Computed values

Formula & Space group & Functional & Result \\
\hline
Gd6PoO12 & R-3 & r²SCAN & energy offset ΔE to the next same-spin valence band 0.02 eV \\
monoclinic C₄H₄N₆S₂ & C2/c, no. 15 & r²SCAN+rVV10 & energy above hull (E_hull) 221 meV per atom; atomization energy per atom 4.63 eV per atom; volumetric mass density 1.85 g/cm³ \\